{"compound": "Ag1 Bi4 Te7", "space_group": "P-3m1", "method": "r²SCAN+rVV10", "mass per unit volume [g cm⁻³]": 7.73, "energy relative to competing phases [meV per atom]": 28, "cohesive energy per atom [eV per atom]": 2.78, "DOS(E_F) [per eV per atom]": 0.56}
{"compound": "Ni4 Os3", "space_group": "I4/mmm", "method": "r2SCAN", "mass per unit volume [g cm⁻³]": 15.75, "energy relative to competing phases [meV per atom]": 171, "cohesive energy per atom [eV per atom]": 5.97, "DOS(E_F) [per eV per atom]": 0.91}
{"compound": "Hf2 Mo1 Tl1", "space_group": "Fm-3m", "method": "r2SCAN", "mass per unit volume [g cm⁻³]": 13.70, "energy relative to competing phases [meV per atom]": 174, "cohesive energy per atom [eV per atom]": 5.06, "DOS(E_F) [per eV per atom]": 0.50}
{"compound": "Bi2 S2 Se1", "space_group": "Pnma", "method": "r²SCAN+rVV10", "mass per unit volume [g cm⁻³]": 7.13, "energy relative to competing phases [meV per atom]": 4, "cohesive energy per atom [eV per atom]": 3.21}
{"compound": "LaMg11Ni", "space_group": "C2/m", "method": "r2SCAN", "mass per unit volume [g cm⁻³]": 2.66, "energy relative to competing phases [meV per atom]": 33, "cohesive energy per atom [eV per atom]": 2.17, "DOS(E_F) [per eV per atom]": 0.51}
{"compound": "ordered Ta2.5Nb2.5W", "space_group": "C2/m", "method": "r2SCAN", "mass per unit volume [g cm⁻³]": 13.65, "energy relative to competing phases [meV per atom]": 8, "cohesive energy per atom [eV per atom]": 7.36, "DOS(E_F) [per eV per atom]": 1.07}
{"compound": "UGe3", "space_group": "Pm-3m", "system": "no spin", "method": "r2SCAN", "mass per unit volume [g cm⁻³]": 10.35, "cohesive energy per atom [eV per atom]": 4.54, "DOS(E_F) [per eV per atom]": 0.803, "expt.": "UGe3 (Cu3Au type, Pm-3m): density = 10.245 g/cm³ (X-ray)"}
{"compound": "Ir1 Ni5", "space_group": "C2/m", "method": "PBEsol", "mass per unit volume [g cm⁻³]": 12.14, "energy relative to competing phases [meV per atom]": 33, "DOS(E_F) [per eV per atom]": 1.87}
{"compound": "monoclinic LaBiOS2", "method": "r²SCAN+rVV10", "mass per unit volume [g cm⁻³]": 6.22, "energy relative to competing phases [meV per atom]": -6, "cohesive energy per atom [eV per atom]": 5.14}
{"compound": "ordered Ba0.5Ca0.5O", "space_group": "R-3m", "method": "r2SCAN", "mass per unit volume [g cm⁻³]": 5.03, "energy relative to competing phases [meV per atom]": 100, "cohesive energy per atom [eV per atom]": 5.34}
{"compound": "Ca1 Rh4 Y1", "space_group": "F-43m", "method": "r2SCAN", "mass per unit volume [g cm⁻³]": 8.52, "energy relative to competing phases [meV per atom]": -6, "cohesive energy per atom [eV per atom]": 5.29, "DOS(E_F) [per eV per atom]": 0.66}
{"compound": "Ag1 Al1 Mg2 S4", "space_group": "I-42m", "method": "r2SCAN", "mass per unit volume [g cm⁻³]": 2.96, "energy relative to competing phases [meV per atom]": 7, "cohesive energy per atom [eV per atom]": 3.99}
{"compound": "Bi1 Cs1 S4 Si1", "space_group": "P21/c", "method": "r2SCAN", "mass per unit volume [g cm⁻³]": 4.05, "energy relative to competing phases [meV per atom]": -30, "cohesive energy per atom [eV per atom]": 3.73, "expt.": "density = 4.225 g/cm³ (monoclinic, 153 K, from X-ray cell)"}
{"compound": "N2 Te1 Th2", "space_group": "I4/mmm", "method": "r²SCAN+rVV10", "mass per unit volume [g cm⁻³]": 9.41, "energy relative to competing phases [meV per atom]": -360, "cohesive energy per atom [eV per atom]": 7.08, "expt.": "density = 9.44 g/cm³ (U2N2Sb type, X-ray density, X-ray diffraction)"}
{"compound": "SrIn2S4", "space_group": "Pnma", "method": "r²SCAN+rVV10", "mass per unit volume [g cm⁻³]": 4.74, "energy relative to competing phases [meV per atom]": -46, "cohesive energy per atom [eV per atom]": 4.10}
{"compound": "Ru1 Zr2", "space_group": "Fd-3m", "method": "r2SCAN", "mass per unit volume [g cm⁻³]": 7.89, "energy relative to competing phases [meV per atom]": 112, "cohesive energy per atom [eV per atom]": 6.26, "DOS(E_F) [per eV per atom]": 0.71}
{"compound": "Ag4 P10 Sn1", "space_group": "R3m", "method": "r2SCAN", "mass per unit volume [g cm⁻³]": 4.71, "energy relative to competing phases [meV per atom]": 5, "cohesive energy per atom [eV per atom]": 3.31, "DOS(E_F) [per eV per atom]": 0.02}
{"compound": "In5 La3 O12", "space_group": "Ia-3d", "method": "r2SCAN", "mass per unit volume [g cm⁻³]": 6.58, "energy relative to competing phases [meV per atom]": 46, "cohesive energy per atom [eV per atom]": 5.41}
{"compound": "Nb", "space_group": "Im-3m", "system": "no spin", "method": "r2SCAN", "mass per unit volume [g cm⁻³]": 8.56, "cohesive energy per atom [eV per atom]": 6.43, "DOS(E_F) [per eV per atom]": 1.42, "expt.": "Nb (Im-3m): density = 8.57 g/cm³ (at STP), cohesive energy = 173 kcal/mol (heat of atomisation)"}
{"compound": "Ruddlesden-Popper Sr2IrO4", "method": "r²SCAN+rVV10", "mass per unit volume [g cm⁻³]": 7.45, "energy relative to competing phases [meV per atom]": 5, "cohesive energy per atom [eV per atom]": 5.52, "DOS(E_F) [per eV per atom]": 0.33}
{"compound": "Bi3InO6", "space_group": "R-3", "method": "r²SCAN+rVV10", "mass per unit volume [g cm⁻³]": 8.57, "energy relative to competing phases [meV per atom]": 67, "cohesive energy per atom [eV per atom]": 4.16}
{"compound": "Cu2 In1 S1 Se2", "space_group": "P-3m1", "method": "HSE06", "mass per unit volume [g cm⁻³]": 5.29, "energy relative to competing phases [meV per atom]": 100}
{"compound": "Dy2Sc3S6", "space_group": "C2/m", "method": "r2SCAN", "mass per unit volume [g cm⁻³]": 4.78, "energy relative to competing phases [meV per atom]": 2, "DOS(E_F) [per eV per atom]": 0.42}
{"compound": "ordered HgSe0.25S0.75", "space_group": "Pmn21", "method": "r²SCAN+rVV10", "mass per unit volume [g cm⁻³]": 7.68, "energy relative to competing phases [meV per atom]": 42, "cohesive energy per atom [eV per atom]": 2.07}